Simulation summary

## rhombohedral BTO, silicon atom occupying a barium lattice site
DFT (r2SCAN) results
Bader charge on Si for defect charge state q = +2: 3.25 e
Bader charge on Si for defect charge state q = 0: 1.75 e